Pt5Co4Fe (space group Pmmm, no. 47), neutral Pt vacancy (site 2 of 3), 40 atoms/cell by DFT-r2SCAN → average outward relaxation of the first-neighbor shell around the defect -0.060 Å, max. displacement of host atoms 0.084 Å